First-principles data

Compound & Symmetry & Method & Result \\
\hline
CaIn3 & Pm-3m & the RPA on formation and cohesion (on r²SCAN's orbitals) & RPA cohesive energy 2.55 eV atom⁻¹ \\
Bi3InSe6 & R3m & a photovoltaic cell's simulation (drift-diffusion, with HSE06's gap and AMSET on r²SCAN's bands) & PCE under a 638 nm laser 1.7 %; PV cell fill factor under monochromatic laser light at 638 nm 39 %; Isc per watt of incident laser power at 638 nm 514 mA/W; PV cell open circuit voltage under laser light (λ = 638 nm) 0.09 V \\